DFT results

Task: estimate the WC result for trigonal Pu2O2S in #164.
Answer: maximum site-projected spin moment 4.580 μ_B